Computed values

Task: estimate the r²SCAN result for Pb substituting for Ag (site 2 of 3) in Ag2Cu [P-3m1] (1 in 24).
Answer: unit-cell edge length a 2.833 Å, lattice parameter c 20.44 Å, ⟨d⟩ from the doped site to its 12 NNs 2.952 Å and atomic volume change ΔΩ/Ω_0 1.984 %

Q: What does r²SCAN give for tantalum replacing tellurium (TaTe) in beta-tellurium trioxide (x_Ta = 12.5%)?
A: The unit-cell edge length a is 4.991 Å, the lattice parameter c is 13.17 Å, the ⟨d⟩ from the doped site to its 6 NNs is 1.956 Å and the atomic volume change ΔΩ/Ω_0 is 2.601 %.

Task: estimate the r²SCAN result for CrB-type nickel monoboride.
Answer: unit-cell edge length a 2.917 Å, lattice parameter b 7.310 Å, lattice parameter c 2.964 Å, theoretical density 7.305 g/cc, average nearest-neighbor distance 1.935 Å and minimum distance between any two atoms 1.784 Å
Experimentally, it has a = 2.93 Å (oC8, on the paper's own axes) and a density of 7.13 g/cm³ (CrB type).

Task: estimate the r²SCAN result for H substituting for O (site 2 of 3) in theta-Al2O3 [C2/m] (1 in 36).
Answer: unit-cell edge length a 11.75 Å, lattice parameter b 2.909 Å, lattice parameter c 5.678 Å, ⟨d⟩ from the doped site to its 4 NNs 1.996 Å and atomic volume change ΔΩ/Ω_0 0.535 %

Q: What does r²SCAN give for tetragonal U₂W [I4/mmm]?
A: The unit-cell edge length a is 3.427 Å and the lattice parameter c is 9.651 Å.

Task: estimate the r²SCAN result for copper replacing iron (CuFe) in rhombohedral ferric oxide [R3̄c] (sublattice concentration 1/16) (remark: doubtful).
Answer: unit-cell edge length a 5.081 Å, lattice parameter c 13.75 Å, ⟨d⟩ from the doped site to its 6 NNs 2.011 Å and atomic volume change ΔΩ/Ω_0 18.53 %

Q: What does r²SCAN give for trigonal Ga₃PAsSb [P3m1]?
A: The unit-cell edge length a is 4.070 Å and the lattice parameter c is 19.95 Å.

Q: What does PBEsol give for hexagonal Ni₃In [P6₃/mmc]?
A: The unit-cell edge length a is 5.266 Å, the lattice parameter c is 4.165 Å, the theoretical density is 9.659 g/cc, the average nearest-neighbor distance is 2.513 Å and the minimum distance between any two atoms is 2.473 Å.
In the lab, it shows a = 5.32 Å (Ni3Sn type).

Q: What does r²SCAN give for magnesium replacing cadmium (MgCd) in orthorhombic ordered Cd₀.₂₅Zn₀.₇₅O [Pmn2₁] (sublattice concentration 1/4)?
A: The unit-cell edge length a is 6.612 Å, the lattice parameter b is 5.723 Å, the lattice parameter c is 5.301 Å, the ⟨d⟩ from the doped site to its 4 NNs is 1.990 Å and the atomic volume change ΔΩ/Ω_0 is -1.949 %.

Q: What does r²SCAN give for orthorhombic RhPt₂Zn [Cmmm]?
A: The unit-cell edge length a is 5.508 Å, the lattice parameter b is 7.586 Å and the lattice parameter c is 2.748 Å.

Task: estimate the r²SCAN result for vanadium replacing niobium in cubic Nb₃Au [Pm3̄n] (x_V = 4.17%).
Answer: unit-cell edge length a 5.207 Å, ⟨d⟩ from the doped site to its 14 NNs 3.007 Å and atomic volume change ΔΩ/Ω_0 -0.588 %

Task: estimate the rVV10 result for orthorhombic zirconium dichloride [Fmm2].
Answer: unit-cell edge length a 3.433 Å, lattice parameter b 13.05 Å, lattice parameter c 5.924 Å, theoretical density 4.057 g/cc, average nearest-neighbor distance 2.630 Å and mean Zr–neighbor distance (6 nearest neighbors) 2.631 Å